First-principles data

Within r2SCAN with spin–orbit coupling, conduction electrons in monoclinic Ge3TeSe2 (#11) (remark: The undoped crystal's own electrons and holes change the coefficient by 10 μV/K or more up to 10¹⁸ per cm³ at 300 K, up to 10¹⁹ at 600 K and up to 10²⁰ at 900 K, and the second set's often at heavier doping and lower temperature too. Those values hang on the gap, and on giving electrons and holes the same relaxation time. r2SCAN usually makes a gap too narrow. HSE06 gives these bands a gap of 0.42 eV) is found to have a Seebeck coefficient at room temperature and a carrier concentration of 1e+18 cm⁻³ of -398 uV/K, a Seebeck coefficient at room temperature and a carrier concentration of 1e+19 cm⁻³ of -219 uV/K, a Seebeck coefficient at room temperature and a carrier concentration of 1e+20 cm⁻³ of -72 uV/K and a Seebeck coefficient at room temperature and a carrier concentration of 1e+21 cm⁻³ of -55 uV/K.